Calculated properties

Crystal	Space group	Case	Functional	Result
FeB-type titanium monosilicide	Pnma, No. 62	vanadium replacing Ti, doped with 12.5% vanadium	r2SCAN	density of electronic states g(E) within roughly 0.4 eV on either side of the Fermi level 0.424 states/eV per atom
strontium copper antimonide (SrCuSb)	P63/mmc, No. 194	neutral V_Cu center, 24-atom supercell, elemental reference states	SevenNet-l3i5 (machine-learned potential)	ΔE_f 0.10 eV